Simulation summary

Pb2FeNbO6 (P4/mmm), -1% uniaxial strain along [001] by DFT (PBE) (remark: not the ground state) => strain averaged over the two transverse directions 0.231 %
ordered Sn1.5Ge0.5C (I-4m2), -0.75% uniaxial strain parallel to [110] by DFT (PBE) => strain averaged over the two transverse directions 0.242 %
In1 N7 Sc3 Y3 (R3m), -1.5% uniaxial strain parallel to [0001] by DFT (PBE) => strain averaged over the two transverse directions 0.303 %
C2 Nb1 Zr1 (R-3m), -1.5% uniaxial strain parallel to [0001] by DFT (PBE) => strain averaged over the two transverse directions 0.364 %
Ge5 Sn1 (I-4m2), +0.75% uniaxial strain parallel to [001] by DFT (PBEsol) => strain averaged over the two transverse directions -0.218 %
O2 Se1 Y2 (P-3m1), +2% uniaxial strain parallel to [0001] by DFT (PBE) => strain averaged over the two transverse directions -0.509 %
O1 V1 (R-3m), +0.5% uniaxial strain parallel to [0001] by DFT (PBE) => strain averaged over the two transverse directions -0.096 %
Mn2SSe (P-6m2), -1% uniaxial strain along [1-100] by DFT (PBEsol) => strain averaged over the two transverse directions 0.047 %
Al1 Na1 Pt3 (P6/mmm), -1% uniaxial strain parallel to [0001] by DFT (PBE) => strain averaged over the two transverse directions 0.275 %
ordered InP0.5As0.5 (P-4m2), +1.5% uniaxial strain parallel to [001] by DFT (PBEsol) => strain averaged over the two transverse directions -0.488 %
Cd1 Pb1 S1 Se1 (P63mc), -0.75% uniaxial strain parallel to [0001] by DFT (PBE) => strain averaged over the two transverse directions 0.158 %
chalcopyrite CuGaSe2 (I-42d), +1% uniaxial strain parallel to [110] by DFT (PBEsol) => strain averaged over the two transverse directions -0.302 %
Y2CoGa8 (P4/mmm), +1% uniaxial strain along [001] by DFT (PBE) => strain averaged over the two transverse directions -0.234 %
Li2 Nb1 O6 Ta1 (R-3), +4.5% uniaxial strain parallel to [0001] by DFT (PBE) => strain averaged over the two transverse directions -1.330 %
Ge3 N8 Si2 Sn1 (Pm), +1.5% uniaxial strain parallel to [100] by DFT (PBE) => strain averaged over the two transverse directions -0.323 %
1T-SnSSe, +1.2% uniaxial strain parallel to [11-20] by PBE+D3(BJ) => strain averaged over the two transverse directions -0.382 %
ZnSiN2 (R3m), -2.25% uniaxial strain along [11-20] by DFT (PBEsol) => strain averaged over the two transverse directions 0.597 %
Th2Zn17-type Th2Co17, -1.5% uniaxial strain parallel to [11-20] by DFT (PBEsol) => strain averaged over the two transverse directions 0.495 %
Nb1 P1 (I41md), +1.6% uniaxial strain parallel to [110] by r2SCAN meta-GGA => strain averaged over the two transverse directions -0.365 %
alpha-GeTe (R3m), +1.2% uniaxial strain parallel to [0001] by DFT (PBEsol) => strain averaged over the two transverse directions -0.265 %
Hf4CN2 (I-4m2), -1.5% uniaxial strain along [110] by DFT (PBE) => strain averaged over the two transverse directions 0.462 %
15R-ZnS (R3m), -0.5% uniaxial strain parallel to [1-100] by DFT (PBE) => strain averaged over the two transverse directions 0.141 %
WS2 (P63/mmc), -0.75% uniaxial strain along [1-100] by PBE+D3(BJ) => strain averaged over the two transverse directions 0.125 %
Ga2 Sr1 (P6/mmm), -3% uniaxial strain parallel to [1-100] by r2SCAN meta-GGA => strain averaged over the two transverse directions 0.464 %
10H-SiC (P3m1), +2% uniaxial strain along [1-100] by r2SCAN meta-GGA => strain averaged over the two transverse directions -0.253 %
Mn2 Nd1 Si2 (I4/mmm), +0.75% uniaxial strain parallel to [110] by DFT (PBEsol) => strain averaged over the two transverse directions -0.153 %
2H-Si0.5Ge0.5, -1.2% uniaxial strain parallel to [0001] by DFT (PBE) => strain averaged over the two transverse directions 0.159 %
CdSiMoO6 (P312), +3.6% uniaxial strain along [1-100] by DFT (PBEsol) => strain averaged over the two transverse directions -1.285 %
FeSb2 (I4/mcm), -0.5% uniaxial strain along [001] by DFT (PBEsol) => strain averaged over the two transverse directions 0.134 %
Ca1 O6 Pb1 Ti2 (P4mm), -2.4% uniaxial strain parallel to [110] by DFT (PBEsol) => strain averaged over the two transverse directions 1.814 %
GaAl2Sb3 (P3m1), -1.2% uniaxial strain along [0001] by DFT (PBE) => strain averaged over the two transverse directions 0.239 %
Al1 In1 N1 Sb1 (P3m1), +2% uniaxial strain parallel to [0001] by DFT (PBE) => strain averaged over the two transverse directions -0.533 %